[DFT (r2SCAN)] rhombohedral Y3CeNa4S8 [#166]: in-plane (ab) electron effective mass = 0.66 m₀, electron m* (∥ c) = 0.85 m₀
[DFT (r2SCAN)] CaCuO2 [C2/m]: conduction-band effective mass along b = 4.1 m₀, me* at 12° from the ab-plane normal = 16 m₀
[DFT (r2SCAN)] tetragonal La2Li2O2TeSe [#99]: in-plane (ab) electron effective mass = 0.57 m₀, electron m* (∥ c) = 0.99 m₀
[DFT (r2SCAN)] monoclinic Mn2Ca3Li4N6 [#12]: electron effective mass at 2° from [10−1] = 0.44 m₀, conduction-band effective mass along b = 4.2 m₀, electron effective mass at 4° from [101] = 11 m₀
[DFT (r2SCAN)] orthorhombic NbLa3O7 [#20]: electron m* (∥ c) = 0.73 m₀, conduction-band effective mass along b = 2.0 m₀, electron effective mass along [100] = 3.9 m₀
[r²SCAN+U] orthorhombic Cr2BiSbO8 [#65]: electron effective mass along [100] = 0.50 m₀, conduction-band effective mass along b = 0.74 m₀, electron m* (∥ c) = 0.94 m₀
[DFT (r2SCAN)] MgSnP2O7 [P-1]: electron effective mass at 19° from [1−11] = 1.1 m₀, electron effective mass at 12° from [11−1] = 3.2 m₀, electron effective mass at 15° from [011] = 7.9 m₀
[r²SCAN+rVV10] Cs2AuBr4 [P4/mmm]: in-plane (ab) electron effective mass = 3.4 m₀
[r²SCAN+U] triclinic Ni3Mn2WP6O24 [#1]: electron effective mass along a direction 22° from [001] = 1.2 m₀, electron effective mass at 16° from [110] = 4.1 m₀, electron effective mass at 30° from the b axis = 6.9 m₀
[DFT (r2SCAN)] monoclinic NpCeK2N4 [#10]: conduction-band effective mass along b = 4.2 m₀, effective mass of electrons at an angle of 8° to the crystallographic a axis = 6.5 m₀, me* at 8° from the ab-plane normal = 26 m₀
[r²SCAN+rVV10] monoclinic MoH2Br8 [#12]: effective mass of electrons at an angle of 9° to the crystallographic a axis = 0.86 m₀, conduction-band effective mass along b = 1.2 m₀, me* at 9° from the ab-plane normal = 2.6 m₀
[DFT (r2SCAN)] rhombohedral RuAgO3 [#167]: in-plane (ab) electron effective mass = 5.7 m₀, electron m* (∥ c) = 2.5 m₀
[r²SCAN+U] monoclinic CrInF4 [#15]: electron m* (∥ c) = 1.2 m₀, conduction-band effective mass along b = 1.3 m₀
[r²SCAN+rVV10] monoclinic C14H6N4O7 [#4]: electron effective mass along [100] = 10 m₀, conduction-band effective mass along b = 10 m₀
[DFT (r2SCAN)] Ce2PuO6 [P-3m1]: in-plane (ab) electron effective mass = 6.3 m₀, electron m* (∥ c) = 17 m₀
[r²SCAN+U] monoclinic MnLa2O6 [#15]: conduction-band effective mass along b = 5.6 m₀, electron effective mass along a direction 4° from [001] = 9.2 m₀, electron mass in a direction 4° away from the perpendicular to the b–c plane = 31 m₀
[DFT (r2SCAN)] orthorhombic AgLi3H4 [#31]: conduction-band effective mass along b = 0.35 m₀, electron effective mass along [100] = 0.39 m₀, electron m* (∥ c) = 0.89 m₀
[DFT (r2SCAN)] glaserite-type V2ScK3O8: in-plane (ab) electron effective mass = 1.3 m₀, electron m* (∥ c) = 3.6 m₀
[DFT (r2SCAN)] monoclinic KSF5 [#9]: electron effective mass at 3° from [10−1] = 3.7 m₀, conduction-band effective mass along b = 7.9 m₀, electron effective mass at 12° from [101] = 12 m₀
[r²SCAN+rVV10] monoclinic C6H10N18O4 [#14]: conduction-band effective mass along b = 7.3 m₀, electron effective mass along a direction 2° from [001] = 35 m₀
[r²SCAN+rVV10] C4H10Cl2FeN2 [C2/c]: me* at 2° from the ab-plane normal = 2.8 m₀, conduction-band effective mass along b = 19 m₀, effective mass of electrons at an angle of 2° to the crystallographic a axis = 29 m₀
[DFT (r2SCAN)] DyAg5F8 [I-4]: in-plane (ab) electron effective mass = 0.52 m₀, electron m* (∥ c) = 0.46 m₀
[r²SCAN+rVV10] trigonal Ga2CuRbCl8 [#147]: in-plane (ab) electron effective mass = 0.49 m₀, electron m* (∥ c) = 0.52 m₀
[r²SCAN+rVV10] monoclinic borane trimethylamine complex [#14]: electron effective mass at 6° from [10−1] = 1.5 m₀, conduction-band effective mass along b = 1.8 m₀, electron effective mass at 7° from [101] = 3.1 m₀
[DFT (r2SCAN)] orthorhombic Ag2RbF3 [#59]: conduction-band effective mass along b = 0.46 m₀, electron m* (∥ c) = 0.48 m₀, electron effective mass along [100] = 0.61 m₀
[DFT (r2SCAN)] BaMo2O5(SeO3)2 [Cmc21]: electron effective mass along [100] = 1.9 m₀, electron m* (∥ c) = 5.8 m₀, conduction-band effective mass along b = 7.3 m₀
[DFT (r2SCAN)] monoclinic WThBaN4 [#11]: conduction-band effective mass along b = 0.91 m₀, electron effective mass along a direction 14° from [001] = 0.97 m₀, electron mass in a direction 14° away from the perpendicular to the b–c plane = 3.6 m₀
[r²SCAN+rVV10] monoclinic C10H8Cl2CuN2 [#15]: conduction-band effective mass along b = 8.2 m₀, electron effective mass at 31° from [101] = 10 m₀
[r²SCAN+rVV10] triclinic C10H6Cl4GaNSe2 [#2]: electron effective mass at 11° from the b axis = 2.1 m₀, effective mass of electrons at an angle of 16° to the crystallographic a axis = 9.6 m₀
[DFT (r2SCAN)] orthorhombic Ag2KF3 [#36]: electron effective mass along [100] = 0.45 m₀, electron m* (∥ c) = 0.61 m₀, conduction-band effective mass along b = 0.70 m₀
[DFT (r2SCAN)] rhombohedral Zr4AcLa3O14 [#166]: in-plane (ab) electron effective mass = 1.2 m₀, electron m* (∥ c) = 1.4 m₀
[DFT (r2SCAN)] K2ScIO6 [R-3m]: in-plane (ab) electron effective mass = 6.3 m₀, electron m* (∥ c) = 1.0 m₀